With PBEsol Born-Oppenheimer dynamics, we obtain for Cd displaced from its lattice site in GaP at −1% strain a displacement energy Ed of 7.05 eV.

Calculations on Tl knocked out of GaAs at +1% strain with PBEsol Born-Oppenheimer dynamics yield a displacement energy Ed of 7.67 eV.